Computed values

4H-carborundum [P6_3mc], S_{C}-Ti_{Si} complex, 4H polytype, charge +1, spin 1/2, on the quasi-cubic site of C and the quasi-cubic site of Si, about Cs symmetry, nucleus: C with 4 Si at 1.87 to 1.89 Å, 4.05 Å from the atom with the most spin, mean of 2 alike / DD-PBE0 on HSE06 geometries (remark: not fully relaxed) / A_iso(¹³C) 14.7 MHz / dipolar part of the ¹³C hyperfine interaction, (A∥ − A_iso)/2 0.99 MHz / local spin population from Voronoi analysis 0.010 electrons
hydroxylated wurtzite ZnO(0001), with 5.6 bridging OH per nm², band of the Zn-O stretch of O bonded to Hf and Zn (mixed with the Zn-O stretch of OH bonded to Hf and Zn; one mode per cell) at the reacting site after the step O-H* + HfCl4 → O-HfCl3* + HCl, 1.1 nm² cell / r2SCAN+rVV10 (remark: such values missed their lab check in r2SCAN+rVV10; the slab has an unscreened polarization field; the product may have lower forms) / ω_harm 461 cm-1 / harmonic band position after H → D exchange 457 cm-1
fluorinated (101) surface of anatase TiO2 carrying 5.2 terminal (singly bonded) and 5.2 bridging F per nm², I atom (bonded to Ti of the surface) of reacted SiH2I2 (split into FH2ISi (with F from the slab, with no bond to the surface) and I (on Ti)), surface concentration Γ = 0.86 nm⁻² / r2SCAN ΔSCF on r2SCAN+rVV10 geometries (remark: not checked against measurements; other products may be lower) / I 3d5/2 binding energy minus that of I bonded to Si in gaseous SiH2I2 -0.99 eV / initial-state contribution to the I 3d5/2 core-level shift relative to I bonded to Si in gas-phase SiH2I2 0.89 eV / final-state term of ΔBE(I 3d5/2) vs. gas-phase SiH2I2 (reference I bonded to Si) -1.88 eV
fluorinated bixbyite Y2O3(111), with 3.1 F per nm², ligand transfer F* + Al(CH3)3 → CH3* + AlF(CH3)2, which hands CH3 to a top Y atom (originally bonded to 3 O and 3 F), 1.94 nm² cell / r2SCAN+rVV10 (remark: this method missed its lab check on barriers; a higher saddle may lie on the way; a lower path may exist; the barrier may be largely the molecule's release from another site; the saddle may be that of another motion) / transition-state energy relative to the separated reactants 0.31 eV
monoclinic HfO2 [P21/c], Sr on Hf's site next to a vacancy of O, charge -1, spin 1/2, on the O site with 3 Hf at a mean 2.08 Å, about C1 symmetry, nucleus: Sr with 6 O at 2.27 to 2.54 Å, part of the defect, 3.74 Å from the atom with the most spin / DD-PBE0 on HSE06 geometries (remark: the isotropic part lacks core polarization) / a_iso(⁸⁷Sr) -61.7 MHz / dipolar hyperfine coupling constant T of ⁸⁷Sr (A∥ = a_iso + 2T) -6.82 MHz
reaction H2O* + O* → 2 OH* on Ru/Si-terminated CsCl-type RuSi(110) precovered with 14.4 Si per nm², simulation cell of 0.97 nm² in the surface plane / harmonic transition-state theory on RPBE//rev-vdW-DF2 (remark: the surface itself rearranges) / log10 of the forward rate constant in site⁻¹ s⁻¹ at 200 °C and unit coverages 3.9 / log10 of the forward rate constant in site⁻¹ s⁻¹ at 300 °C and unit coverages 4.9 / log10 of the forward rate constant in site⁻¹ s⁻¹ at 400 °C and unit coverages 5.5
amorphous 1:3:6 indium-gallium-zinc oxide, O atom (bonded to 2 Ga and 1 Zn; 3.27 Å from the defect) at interstitial H (charge +1; as a hydroxyl; nearest metals Zn at 2.4 Å, Zn at 2.4 Å, Zn at 2.6 Å, Ga at 2.8 Å and Zn at 2.8 Å) / r²SCAN (remark: such values missed their lab check; a learned potential made the glass; includes a lasting rearrangement of the glass) / ¹⁷O quadrupolar coupling constant C_Q 4.80 MHz / electric field gradient asymmetry parameter 0.63
reaction SiCl* + H* → HCl* + Si* on Rh(211) / optB88-vdW//rev-vdW-DF2 (remark: the same calculation in rev-vdW-DF2 missed its lab check; a lower path, on which other bonds change too, may exist; the path's real top is probably higher; probably too high; only an estimate, as no saddle converged; a reactant or product has no intact minimum) / ETS − EIS, with the reactants adsorbed separately as the initial state 2.75 eV
otherwise H-terminated diamond (111) surface, reaction H(g) + SiH2Cl* → SiH2* + HCl(g) (abstraction by a radical) at a surface C atom, co-adsorbed H on an adjacent C, slab supercell with 0.88 nm² surface area per side / r2SCAN+rVV10 (remark: this method missed its lab check on barriers) / activation energy from the adsorbed state 0.43 eV / transition-state energy relative to the separated reactants 0.32 eV / activation energy of the reverse reaction starting from the adsorbed products 0.51 eV / overall activation energy, largest rise from any state to a later one, with desorption included 0.43 eV
OH* → H* + O* on Si-terminated Mo3Si(110) with 17.7 Si/nm² preadsorbed, simulation cell of 1.35 nm² in the surface plane / rev-vdW-DF2 (remark: the search may have missed a lower arrangement of the layer; the barrier may be too low, as DFT didn't follow the whole path) / O–H distance in the transition state, breaking bond 1.62 Å / ν‡ (magnitude of the imaginary frequency, fixed slab) 455 cm-1 / Bader charge on the adsorbate in the transition state (net) -1.63 e / zero-point energy correction to the forward activation energy -0.15 eV
reconstructed bare β-Si3N4(0001), one impact of a neutral 25 eV Br atom, along the surface normal, targeted 0.1 Å off the highest Si atom, path 0.10 Å from Si (0.6 Å below the top) and 1.66 Å from N (at the top), 0 K slab / r2SCAN molecular dynamics (remark: one trajectory, not a mean) / max. Br depth relative to the highest host atom (positive below, negative above) 0.24 Å / distance of closest approach between the projectile and any N atom 2.07 Å / distance of closest approach between the projectile and any Si atom 1.61 Å / max. recoil KE of any Si slab atom 9.35 eV / max. recoil KE of any N slab atom 4.52 eV
Ga2O3 in the amorphous phase, Ga atom (bonded to 4 O; 3.18 Å from the defect) at interstitial H (charge -1; as a hydroxyl; nearest metals Ga at 2.4 Å, Ga at 2.5 Å, Ga at 2.7 Å, Ga at 2.9 Å and Ga at 3.2 Å) / r²SCAN (remark: such values missed their lab check; a learned potential made the glass; metals trap two of the electrons; includes a lasting rearrangement of the glass; the sign means little, as η is near 1) / ⁷¹Ga quadrupole coupling constant (C_Q) -8.4 MHz / electric field gradient asymmetry parameter 0.98
amorphous gallium-zinc oxide (1:5 Ga:Zn), O atom (bonded to 1 Ga and 3 Zn; 3.18 Å from the defect) at an O vacancy holding one H (charge -1; as H on metal; the missing O was bonded to 4 Zn; nearest metals Zn at 1.6 Å, Zn at 1.7 Å, Zn at 1.7 Å, Zn at 2.2 Å and Zn at 3.5 Å) / r²SCAN (remark: not checked against measurements; a learned potential made the glass; metals trap two of the electrons, and in HSE06 such forms are almost never as stable as charge +1; without the cell's charged background, about 0.2 eV higher per unit of positive charge; with the core hole its sign may differ) / initial-state contribution to the O 1s binding energy shift from the average over O atoms in the defect-free film 0.43 eV / initial-state ΔBE(O 1s) vs. the same atom without the defect -0.22 eV
HfO2 on In3GaZn2O8 (both amorphous), O vacancy (charge +2; 4.0 Å into the amorphous In3GaZn2O8 from the interface; nearest its centre are O at 0.2 Å, In at 2.1 Å and In at 2.1 Å) in a stack / PBEsol on HSE06 geometries (remark: atoms' shifts narrowly missed their lab check; one small model of the interface; atoms move off their sites; the defect has rebonded away from its first site) / defect-induced initial-state O 1s CLS of a single atom at 2.8 Å from the centre of the defect 0.47 eV / initial-state O 1s BE shift due to the defect for the atom with the lower of 2 distinct values 3.0 Å from its center 0.46 eV / defect-induced initial-state O 1s binding-energy shift for one atom 3.0 Å from the defect center (higher-valued of 2 site types at that distance) 0.57 eV / defect-induced initial-state O 1s CLS of a single atom at 3.2 Å from the centre of the defect 0.60 eV / initial-state O 1s BE shift due to the defect for the atom with the lower of 2 distinct values 3.3 Å from its center 0.37 eV / defect-induced initial-state O 1s binding-energy shift for one atom 3.3 Å from the defect center (higher-valued of 2 site types at that distance) 0.45 eV
AlH(CH3)2* → AlH(CH3)* + CH3* on Al/Ni-terminated NiAl(110) with 22.4 Ni/nm² preadsorbed, simulation cell of 0.94 nm² in the surface plane / harmonic transition-state theory on rev-vdW-DF2 (remark: this method missed its lab check on clean surfaces' barriers; an adsorbed state may be short-lived; the surface itself rearranges; the program warned about an electronic state; the layer rearranges into a lower form than its reference) / log10 kb (s⁻¹ per site, unit coverages) at 300 °C 7.3
Ca-substituted wurtzite ZnO (41.7% cation-site substitution), zero stress, single Zn28Ca20O48 SQS, lowest-energy unconstrained switching path found, 48 f.u. reversed / HSE06 on r2SCAN+rVV10 geometries / calculated E_gap (at the transition state) 3.4 eV